| compound | space group | case | method | result |
|---|---|---|---|---|
| La2ZnSi | Fm-3m | on the lattice of La2AgSi | r2SCAN meta-GGA | mean distance to the nearest neighbour 3.260 Å; mean distance from the Zn site to its 8 nearest neighbours 3.260 Å |
| tantalum tetratelluride | P4/mcc | +3.38% shear strain between [110] and [001] | r2SCAN meta-GGA | mean distance to the nearest neighbour 2.882 Å; shortest distance from Ta to its first shell of neighbours 2.881 Å; longest distance from Ta to its first shell of neighbours 2.901 Å |
| VRuO4 | Cmmm | on the lattice of TaRuO4 | r2SCAN meta-GGA | mean distance to the nearest neighbour 1.993 Å; mean distance from the V site to its 6 nearest neighbours 1.987 Å |
| Mg4Zn2S4TeSe | Cm | +4.5% shear strain between [001] and [010] | HSE06 hybrid DFT | mean distance to the nearest neighbour 2.427 Å; shortest distance from Se to its first shell of neighbours 2.480 Å; longest distance from Se to its first shell of neighbours 2.603 Å |
| ScCuNiSn | F-43m | on the lattice of ScPtNiSn | r2SCAN meta-GGA | mean distance to the nearest neighbour 2.775 Å; mean distance from the Cu site to its 8 nearest neighbours 2.775 Å |
| CsRbPb2Cl6 | Pmn2_1 | on the lattice of CsRbPb2Br6 | DFT (PBEsol) | mean distance to the nearest neighbour 2.977 Å; mean distance from the Cl site to its first shell of neighbours 2.926 Å |
| Sr6Ag3AlSn2 | C2 | +2% uniaxial strain along [001], other dimensions held | DFT (PBEsol) | mean distance to the nearest neighbour 3.053 Å; shortest distance from Ag to its first shell of neighbours 2.721 Å; longest distance from Ag to its first shell of neighbours 2.957 Å |
| Pt5Pd | Cmmm | +3% shear strain between [001] and [100] | r2SCAN meta-GGA | mean distance to the nearest neighbour 2.739 Å; shortest distance from Pt to its first shell of neighbours 2.739 Å; longest distance from Pt to its first shell of neighbours 2.822 Å |
| KCuCl2 | I-42d | +1.5% biaxial strain in the (001) plane, other dimensions held | r2SCAN meta-GGA | mean distance to the nearest neighbour 2.557 Å; shortest distance from Cl to its first shell of neighbours 2.347 Å; longest distance from Cl to its first shell of neighbours 2.347 Å |
| Bi2GeO5 | Cmc2_1 | +1.5% biaxial strain in the (100) plane, other dimensions held | r2SCAN meta-GGA | mean distance to the nearest neighbour 1.952 Å; shortest distance from Ge to its first shell of neighbours 1.734 Å; longest distance from Ge to its first shell of neighbours 1.797 Å |
| Ca3Fe2PbO9 | P-3m1 | on the lattice of Ba3Fe2PbO9 | r2SCAN meta-GGA | mean distance to the nearest neighbour 2.062 Å; mean distance from the Ca site to its 12 nearest neighbours 2.835 Å |
| germanium ditelluride | P-3m1 | on the lattice of PtTe2 | r2SCAN meta-GGA | mean distance to the nearest neighbour 2.854 Å; mean distance from the Ge site to its 6 nearest neighbours 2.854 Å |
| Zr7Mo | P4/mmm | on the lattice of Ta7Mo | DFT (PBEsol) | mean distance to the nearest neighbour 2.799 Å; mean distance from the Zr site to its first shell of neighbours 2.959 Å |
| wurtzite magnesium telluride | P6_3mc | +3% shear strain between [11-20] and [0001] | r2SCAN meta-GGA | mean distance to the nearest neighbour 2.793 Å; shortest distance from Te to its first shell of neighbours 2.793 Å; longest distance from Te to its first shell of neighbours 2.804 Å |
| Na2Li2SnO4 | C2/m | +3% uniaxial strain along [100], other dimensions held | r2SCAN meta-GGA | mean distance to the nearest neighbour 2.049 Å; shortest distance from Sn to its first shell of neighbours 2.047 Å; longest distance from Sn to its first shell of neighbours 2.147 Å |
| Tl2CdZnF6 | P4/mmm | +2.4% biaxial strain in the (001) plane, other dimensions held | r2SCAN meta-GGA | mean distance to the nearest neighbour 2.274 Å; shortest distance from F to its first shell of neighbours 1.936 Å; longest distance from F to its first shell of neighbours 2.201 Å |